Within r2SCAN, Nb on Ga's site in α-Ga2O3 (R-3c) (remark: this charge state isn't settled) is found to have a distance from the Nb atom to its nearest neighbour, O (charge +1) of 1.90 Å and a displacement of the Nb atom from the lattice site (charge +1) of 0.06 Å.